Li2InSbSe4 (I-4m2)
functional: MS-B86bl
remark: doubtful: the cell and its end members may not have kept one structure
mixing energy relative to LiInSe₂ and LiSbSe₂ in the I41/amd structure: 5.311 meV/atom